First-principles data

mercury(II) cyanamide (P2_1/c), (010) facet, terminated by CN2 over Hg, from the bulk band edges by HSE06 -> electron affinity 4.06 eV